DFT results

Ni8 Ta9 Ti13 (space group R3m, No. 160) by DFT (PBE) → ΔHf -0.1 eV atom⁻¹
Fe6 Si4 V1 (space group R-3m, No. 166) by DFT (PBE) → ΔHf -0.4 eV atom⁻¹
Ag3 Au3 Sn2 (space group Pmm2, No. 25) by PBEsol+D3(BJ) (remark: doubtful: it includes the strain energy of another functional's geometry) → ΔHf 0.0 eV atom⁻¹
Al2 Hf1 O6 Sr1 (space group P4/mmm, No. 123) by DFT (PBEsol) (remark: doubtful: it includes the strain energy of another functional's geometry) → ΔHf -3.1 eV atom⁻¹